Formula; Symmetry; Functional; Heat of formation [eV per atom]
ScZrPt6; P4/mmm; r2SCAN meta-GGA; -1.13
NiCoZr4P2; Pm; r2SCAN meta-GGA; -1.02
Bi2TlRbCs4; P-6m2; r²SCAN+rVV10; -0.41
BiIrSc; F-43m; r2SCAN meta-GGA; -0.69